{"compound": "cubic double perovskite O6Pb2SbSc", "method": "r²SCAN", "mean atomic volume [Å^3/atom]": 13}
{"compound": "NaPa2As3", "space_group": "P-3m1", "method": "GGA-PBE", "mean atomic volume [Å^3/atom]": 26}
{"compound": "double perovskite Br6Cs2NaSc", "space_group": "Fm-3m", "method": "r²SCAN", "mean atomic volume [Å^3/atom]": 34}
{"compound": "Ba2Sc2Cu13", "space_group": "P3m1", "method": "r²SCAN", "mean atomic volume [Å^3/atom]": 20}